DFT results

At the transition-state theory on optB88-vdW//r2SCAN+rVV10 level, the reaction [C4H12NSi]* + Ru(acac)2(CO)2 → [C4H12NSi]Ru(acac)2(CO)* + CO (Ru(acac)2(CO)2 = bis(acetylacetonato)dicarbonylruthenium) at a full inhibitor layer of bis(dimethylamino)dimethylsilane (bound by SiMe2(NMe2)2 + H* → SiC4H12N* + C2H7N; 0.7 per nm²) on methylated amorphous SiO2 (a model of SiOCH), with 2.8 Si-CH3 and 1.4 OH per nm² (1.45 nm² cell, gas at 10 Pa) (remark: not checked against measurements; one patch of a glass that a learned potential made; the slab may have a lower form; with estimated vibrations) shows a log10 of the net rate per site in s⁻¹, ignoring competing reactions (150 °C) of -17.0, a log10 of the net rate per site in s⁻¹, ignoring competing reactions (250 °C) of -14.4 and a log10 of the net rate per site in s⁻¹, ignoring competing reactions (350 °C) of -12.6. At the transition-state theory on HSE06-D3(BJ)//r2SCAN+rVV10 level, the reaction N-H* + Ru(EtCp)(NC4H4) → N-Ru(EtCp)* + pyrrole (Ru(EtCp)(NC4H4) = (ethylcyclopentadienyl)(pyrrolyl)ruthenium) on OH/NH-covered β-Si3N4(0001), with 6.0 OH nm⁻² and 6.0 NH nm⁻² (at a gas pressure of 10 Pa, in a 1.50 nm² simulation cell) (remark: r2SCAN+rVV10 missed its lab check on sticking probabilities; a higher saddle may lie on the way; other bonds change too; the saddle may be that of another motion; the slab has a lower form; with estimated vibrations) shows a log10 of the net rate per site in s⁻¹, ignoring competing reactions (150 °C) of -8.7, a log10 of the net rate per site in s⁻¹, ignoring competing reactions (250 °C) of -6.3, a log10 of the net rate per site in s⁻¹, ignoring competing reactions (350 °C) of -4.7 and a log10 of the net rate per site in s⁻¹, ignoring competing reactions (450 °C) of -3.8. At the transition-state theory on HSE06-D3(BJ)//r2SCAN+rVV10 level, the reaction [C4H12NSi]* + MoCl5 → Cl* + [C4H12NSi]MoCl4* at a full inhibitor layer of (dimethylamino)trimethylsilane (bound by SiMe3(NMe2) → SiC4H12N* + CH3*; 0.9 per nm²) on clean amorphous Al2O3 (at a gas pressure of 10 Pa, in a 1.11 nm² simulation cell) (remark: not checked against measurements; from a constrained structure, not a true saddle; in the adsorbed product the ligand only bridges to the surface; one patch of a glass that a learned potential made; the product can fall back, so it assumes a further step that takes 1 s; the true top may be higher; with estimated vibrations) shows a log10 of the net rate per site in s⁻¹, ignoring competing reactions (250 °C) of -13.0, a log10 of the net rate per site in s⁻¹, ignoring competing reactions (400 °C) of -12.7 and a log10 of the net rate per site in s⁻¹, ignoring competing reactions (550 °C) of -12.9. At the transition-state theory on rev-vdW-DF2//r2SCAN+rVV10 level, the reaction HfCp2Me2 → Hf(C5H5)2Me* + Me* (HfCp2Me2 = bis(cyclopentadienyl)dimethylhafnium) at a full inhibitor layer of aniline (bound by aniline → C6H6N* + ½ H2; 2.0 per nm²), less one molecule per cell, on bare W(110) (1.48 nm² cell, gas at 10 Pa) (remark: not checked against measurements; the product can fall back, so it assumes a further step that takes 1 s; with estimated vibrations) shows a log10 of the net rate per site in s⁻¹, ignoring competing reactions (150 °C) of -7.2, a log10 of the net rate per site in s⁻¹, ignoring competing reactions (250 °C) of -6.1 and a log10 of the net rate per site in s⁻¹, ignoring competing reactions (350 °C) of -7.5. At the transition-state theory on r2SCAN+rVV10 level, the reaction [C6H15O3Si]* + Ru(PhEt)(Et-chd) → [C6H15O3Si]Ru(PhEt)* + Et-chd (Ru(PhEt)(Et-chd) = (1-ethyl-1,4-cyclohexadiene)(ethylbenzene)ruthenium) at a full inhibitor layer of trimethoxy(propyl)silane (bound by Si(nPr)(OMe)3 → SiC6H15O3* + ½ H2; 1.9 per nm²), less one molecule per cell, on bare ruthenium(0001) (at a gas pressure of 10 Pa, in a 1.57 nm² simulation cell) (remark: not checked against measurements; from a constrained structure, not a true saddle; the constraint may raise the top; with estimated vibrations) shows a log10 of the net rate per site in s⁻¹, ignoring competing reactions (150 °C) of -34.0, a log10 of the net rate per site in s⁻¹, ignoring competing reactions (250 °C) of -25.0 and a log10 of the net rate per site in s⁻¹, ignoring competing reactions (350 °C) of -19.1. At the transition-state theory on optB88-vdW//r2SCAN+rVV10 level, the reaction HfCp2Cl2 → Hf(C5H5)2Cl* + Cl* (opening one of the surface's Si-Si bonds; HfCp2Cl2 = dichlorobis(cyclopentadienyl)hafnium) on silicon (100) surface, 2×1 dimer reconstruction, with one hydrogen atom on each dimer atom (at a gas pressure of 10 Pa, in a 1.18 nm² simulation cell) (remark: r2SCAN+rVV10 missed its lab check on sticking probabilities; a lower path may exist; the product can fall back, so it assumes a further step that takes 1 s; the saddle may be that of another motion; with estimated vibrations) shows a log10 of the net rate per site in s⁻¹, ignoring competing reactions (150 °C) of -19.0, a log10 of the net rate per site in s⁻¹, ignoring competing reactions (250 °C) of -15.7, a log10 of the net rate per site in s⁻¹, ignoring competing reactions (350 °C) of -14.6 and a log10 of the net rate per site in s⁻¹, ignoring competing reactions (450 °C) of -14.6. At the transition-state theory on optB88-vdW//r2SCAN+rVV10 level, the reaction ZrCl4 → ZrCl3* + Cl* on a-HfO2 with an OH site density of 6.7 sites/nm² (at a gas pressure of 10 Pa, in a 1.19 nm² simulation cell) (remark: r2SCAN+rVV10 missed its lab check on sticking probabilities; includes a surface proton's move; one patch of a glass that a learned potential made; the product can fall back, so it assumes a further step that takes 1 s) shows a log10 of the net rate per site in s⁻¹, ignoring competing reactions (150 °C) of -3.4, a log10 of the net rate per site in s⁻¹, ignoring competing reactions (250 °C) of -2.6, a log10 of the net rate per site in s⁻¹, ignoring competing reactions (350 °C) of -2.1 and a log10 of the net rate per site in s⁻¹, ignoring competing reactions (450 °C) of -1.7. At the transition-state theory on rev-vdW-DF2//r2SCAN+rVV10 level, the reaction [Cl]* + Ru(EtCp)2 → EtCp* + [Cl]Ru(EtCp) (Ru(EtCp)2 = bis(ethylcyclopentadienyl)ruthenium) at a full inhibitor layer of chlorotrimethylsilane (bound by SiMe3Cl → SiC3H9* + Cl*; 2.2 per nm²), less one molecule per cell, on clean TiN(100) (at a gas pressure of 10 Pa, in a 1.78 nm² simulation cell) (remark: not checked against measurements; no saddle was found; the products lie above the transition state; with estimated vibrations) shows a log10 of the net rate per site in s⁻¹, ignoring competing reactions (150 °C) of -22.6, a log10 of the net rate per site in s⁻¹, ignoring competing reactions (250 °C) of -17.1 and a log10 of the net rate per site in s⁻¹, ignoring competing reactions (350 °C) of -14.0. At the transition-state theory on optB88-vdW//r2SCAN+rVV10 level, the reaction O-H* + Hf(NMe2)4 → O-Hf(NMe2)3* + HNMe2 (Hf(NMe2)4 = tetrakis(dimethylamido)hafnium) at a full inhibitor layer of butylphosphonic acid (bound by BuPO3H2 + OH* → PC4H10O3* + H2O; 3.4 per nm²) on a-TiO2 with an OH site density of 4.1 sites/nm² (at a gas pressure of 10 Pa, in a 1.46 nm² simulation cell) (remark: not checked against measurements; from a constrained structure, not a true saddle; one patch of a glass that a learned potential made; the final products' energy is unknown; with estimated vibrations) shows a log10 of the net rate per site in s⁻¹, ignoring competing reactions (150 °C) of -66.5, a log10 of the net rate per site in s⁻¹, ignoring competing reactions (250 °C) of -54.9 and a log10 of the net rate per site in s⁻¹, ignoring competing reactions (350 °C) of -47.0. At the transition-state theory on r2SCAN+rVV10 level, the reaction Ru(tmm)(CO)3 → Ru(tmm)(CO)3* (between the inhibitors; Ru(tmm)(CO)3 = tricarbonyl(trimethylenemethane)ruthenium) at a full inhibitor layer of bis(dimethylamino)dimethylsilane (bound by SiMe2(NMe2)2 → SiC6H17N2* + ½ H2; 2.0 per nm²) on bare Mo(110) (1.54 nm² cell, gas at 10 Pa) (remark: not checked against measurements; from a constrained structure, not a true saddle; the inhibitors move aside, over an unknown barrier; the top may be a constrained point on the way into the layer; with estimated vibrations) shows a log10 of the net rate per site in s⁻¹, ignoring competing reactions (150 °C) of 1.7, a log10 of the net rate per site in s⁻¹, ignoring competing reactions (250 °C) of 0.8 and a log10 of the net rate per site in s⁻¹, ignoring competing reactions (350 °C) of 0.3. According to transition-state theory on r2SCAN+rVV10, the reaction MoCl5 → MoCl4* + Cl* at a full inhibitor layer of acetic acid (bound by AcOH + OH* → C2H3O2* + H2O; 5.7 per nm²), less one molecule per cell, on wurtzite CoO(0001) with 5.7 bridging OH per nm² (a model of cobalt's native oxide) (1.40 nm² cell, gas at 10 Pa) (remark: not checked against measurements; from a constrained structure, not a true saddle; in the adsorbed product the ligand only bridges to the surface; its electronic state is in doubt; other bonds change too; the rate leaves out the wait in a deeper state, so may be far too fast; the top may be a constrained point on the way into the layer; with estimated vibrations) has a log10 of the net rate per site in s⁻¹, ignoring competing reactions (250 °C) of 4.1, a log10 of the net rate per site in s⁻¹, ignoring competing reactions (400 °C) of 4.1 and a log10 of the net rate per site in s⁻¹, ignoring competing reactions (550 °C) of 4.0. At the transition-state theory on r2SCAN+rVV10 level, the reaction Ru(EtCp)(NC4H4) → Ru(NC4H4)* + EtCp* (Ru(EtCp)(NC4H4) = (ethylcyclopentadienyl)(pyrrolyl)ruthenium) on bare copper(111) (at a gas pressure of 10 Pa, in a 0.88 nm² simulation cell) (remark: this method missed its lab check on sticking probabilities; a lower, reacted state exists; crowded by its periodic images; the product can fall back, so it assumes a further step that takes 1 s; the saddle may be that of another motion; with estimated vibrations) shows a log10 of the net rate per site in s⁻¹, ignoring competing reactions (150 °C) of -15.0, a log10 of the net rate per site in s⁻¹, ignoring competing reactions (250 °C) of -9.7, a log10 of the net rate per site in s⁻¹, ignoring competing reactions (350 °C) of -8.7 and a log10 of the net rate per site in s⁻¹, ignoring competing reactions (450 °C) of -9.2.